At the r²SCAN+rVV10 level, polar orthorhombic (Pca21) HfO2 with Sc on 3.12% of the cation sites and H on 1.56% of the anion sites (stress-free, one quasi-random Hf31ScO63H cell, uniform polarization reversal through the tetragonal structure) shows a mean travel of the anions relative to the cations of 0.568 Å and an effective charge of an anion over its travel of -1.91 e.

According to r²SCAN+rVV10, polar o-phase ZrO2 (Pca2_1) doped with Mg on 3.12% of cation sites, with 1.56% of the O sites vacant for charge compensation and a further 1.56% vacant uncompensated (zero external stress, single Zr31MgO62 SQS cell, concerted ferroelectric switching via tetragonal geometry) has a mean travel of the anions relative to the cations of 0.547 Å and an effective charge of an anion over its travel of -1.97 e.